Computed values

compound, symmetry, system, theory, remark, result
hexagonal Zr₅Sn₃, "P6₃/mcm, No. 193", r2SCAN-relaxed structure, PBEsol + Boltzmann transport with a constant mean free path, not checked against measurements, "relative resistivity change in a transverse magnetic field (orbital effect, averaged over three axes, B times mean free path of 100 T nm) 2.1 %; relative resistivity change in a transverse magnetic field (orbital effect, averaged over three axes, B times mean free path of 1000 T nm) 46 %; orbital Δρ/ρ (B ∥ I, three-axis average, Bℓ = 100 T nm) 0.90 %; orbital Δρ/ρ (B ∥ I, three-axis average, Bℓ = 1000 T nm) 16 %"
"hydroxylated monoclinic ZrO2(-111), with 4.5 bridging OH per nm²", -, "reaction O-H* + MoCl5 → O-MoCl4* + HCl at a full inhibitor layer of acetylacetone (enol) (bound by Hacac + OH* → C5H7O2* + H2O; 3.0 per nm²), 1.33 nm² cell, gas at 10 Pa", transition-state theory on r²SCAN+rVV10, not checked against measurements; an unconfirmed saddle; with estimated vibrations, log10 of the reaction probability per surface collision at 400 °C -13.9
amorphous InGaZnO₄, -, "O atom (of a hydroxyl; neighbours Zn at 1.99 Å (which has 5 O), Ga at 2.01 Å (5 O), Zn at 2.25 Å (4 O); H at 0.989 Å; 0.99 Å from the defect) at interstitial H (charge +1; as a hydroxyl; nearest metals Ga at 2.5 Å, Zn at 2.5 Å, Zn at 2.7 Å, Ga at 2.7 Å and Ga at 2.8 Å), 1 eV broadening, energies calibrated against the measured ZnO peak", LAK with a full core hole on r²SCAN geometries, such values missed their lab check; a learned potential made the glass; includes a lasting rearrangement of the glass, "X-ray absorption onset E_onset at the O K edge (0.25 Mb criterion) 533.67 eV; O K-edge XAS centroid (528–548 eV) 539.70 eV; E_peak (O K-edge XAS, peak 1 of 2) 536.8 eV; E_peak (O K-edge XAS, 2nd of 2 peaks) 538.9 eV"
the gas-phase ion-pair formation e⁻ + 4-FC6H4NH2 → C6H4F⁺ (SMILES Fc1cc[c]cc1) + NH2⁻ + e⁻, -, parent molecule: 4-fluoroaniline, ωB97M-V//ωB97X-D3(BJ), not checked against measurements, thermodynamic threshold (T = 0 K) 12.22 eV